Crystal	Functional	Remark	Thermochemical reaction threshold ΔE(0 K) [eV]
FeH(CO)⁺ + H + 2e⁻ channel in electron ionization of gaseous FeH2(CO)	B2GP-PLYP-D3(BJ)//ωB97X-D3(BJ)	not checked against measurements; a ground state's spin is unsure	9.44